AlLa in No. 221
functional: DFT (r2SCAN)
elastic constant C44: 52.86 GPa
Poisson's ratio (Hill average): 0.242
longitudinal speed of sound in a polycrystal: 4.347 km/s
transverse speed of sound in a polycrystal: 2.536 km/s
elastic Debye temperature: 277.0 K

RbLiHgF<sub>6</sub> in No. 149
functional: PET-MAD-S 1.6 (machine-learned potential)
elastic constant C44: 11.92 GPa
Poisson's ratio (Hill average): 0.341
longitudinal speed of sound in a polycrystal: 3.036 km/s
transverse speed of sound in a polycrystal: 1.493 km/s
elastic Debye temperature: 192.7 K

rhombohedral YLuAl2O6 in R-3, No. 148
functional: SevenNet-l3i5 (machine-learned potential)
elastic constant C44: 56.74 GPa
Poisson's ratio (Hill average): 0.285
longitudinal speed of sound in a polycrystal: 6.625 km/s
transverse speed of sound in a polycrystal: 3.635 km/s
elastic Debye temperature: 517.7 K

Ti<sub>4</sub>InC<sub>2</sub>Se in No. 187
functional: SevenNet-l3i5 (machine-learned potential)
elastic constant C44: 58.69 GPa
Poisson's ratio (Hill average): 0.291
longitudinal speed of sound in a polycrystal: 6.269 km/s
transverse speed of sound in a polycrystal: 3.406 km/s
elastic Debye temperature: 464.3 K

Ba<sub>2</sub>Sb in No. 225
functional: hybrid DFT (HSE06)
elastic constant C44: 7.83 GPa
Poisson's ratio (Hill average): 0.311
longitudinal speed of sound in a polycrystal: 2.895 km/s
transverse speed of sound in a polycrystal: 1.516 km/s
elastic Debye temperature: 140.4 K

BeCdSi<sub>2</sub>As<sub>4</sub> in No. 82
functional: PET-OMAD-S (machine-learned potential)
elastic constant C44: 52.19 GPa
Poisson's ratio (Hill average): 0.264
longitudinal speed of sound in a polycrystal: 5.144 km/s
transverse speed of sound in a polycrystal: 2.912 km/s
elastic Debye temperature: 348.5 K

Sn<sub>3</sub>As<sub>2</sub>S<sub>6</sub> in No. 147
functional: PET-OMat-S (machine-learned potential)
elastic constant C44: 22.89 GPa
Poisson's ratio (Hill average): 0.310
longitudinal speed of sound in a polycrystal: 3.632 km/s
transverse speed of sound in a polycrystal: 1.905 km/s
elastic Debye temperature: 214.0 K

BeZnGe<sub>2</sub>Sb<sub>4</sub> in No. 82
functional: SevenNet-l3i5 (machine-learned potential)
elastic constant C44: 17.28 GPa
Poisson's ratio (Hill average): 0.342
longitudinal speed of sound in a polycrystal: 3.250 km/s
transverse speed of sound in a polycrystal: 1.592 km/s
elastic Debye temperature: 177.4 K

Y2VSbO8 in I-4m2
functional: PET-OMAD-S (machine-learned potential)
elastic constant C44: 44.39 GPa
Poisson's ratio (Hill average): 0.332
longitudinal speed of sound in a polycrystal: 6.398 km/s
transverse speed of sound in a polycrystal: 3.210 km/s
elastic Debye temperature: 446.2 K

Sr<sub>2</sub>Au in No. 225
functional: DFT (LDA)
elastic constant C44: 3.55 GPa
Poisson's ratio (Hill average): 0.377

Sc<sub>3</sub>CoAl<sub>3</sub>Ga<sub>2</sub> in No. 189
functional: MACE-MPA-0 (machine-learned potential)
elastic constant C44: 83.29 GPa
Poisson's ratio (Hill average): 0.231
longitudinal speed of sound in a polycrystal: 6.328 km/s
transverse speed of sound in a polycrystal: 3.742 km/s
elastic Debye temperature: 478.9 K

CdZn<sub>4</sub>S<sub>4</sub>Te in No. 160
functional: MACE-MPA-0 (machine-learned potential)
elastic constant C44: 18.02 GPa
Poisson's ratio (Hill average): 0.322
longitudinal speed of sound in a polycrystal: 4.287 km/s
transverse speed of sound in a polycrystal: 2.196 km/s
elastic Debye temperature: 257.0 K

LaCdSi<sub>2</sub> in No. 164
functional: PET-MAD-S 1.6 (machine-learned potential)
elastic constant C44: 26.91 GPa
Poisson's ratio (Hill average): 0.315
longitudinal speed of sound in a polycrystal: 4.455 km/s
transverse speed of sound in a polycrystal: 2.317 km/s
elastic Debye temperature: 269.9 K

Mn<sub>2</sub>OsSi in No. 216
functional: HISS
remark: not the ground state
elastic constant C44: 121.4 GPa
largest spin moment on one atom: 4.236 μB
Poisson's ratio (Hill average): 0.334
longitudinal speed of sound in a polycrystal: 5.350 km/s
transverse speed of sound in a polycrystal: 2.673 km/s
elastic Debye temperature: 373.0 K

GaBP2 in P3m1
functional: DFT (PBEsol)
elastic constant C44: 62.09 GPa
Poisson's ratio (Hill average): 0.231
Vickers hardness (empirical estimate): 10.88 GPa
longitudinal speed of sound in a polycrystal: 7.364 km/s
transverse speed of sound in a polycrystal: 4.356 km/s
elastic Debye temperature: 575.2 K

NaScCuAgCl<sub>6</sub> in No. 146
functional: DFT (PBEsol)
elastic constant C44: 9.67 GPa
highest zone-centre vibration of the computed cell: 304.7 cm⁻¹
Poisson's ratio (Hill average): 0.352
longitudinal speed of sound in a polycrystal: 3.688 km/s
transverse speed of sound in a polycrystal: 1.763 km/s
elastic Debye temperature: 208.8 K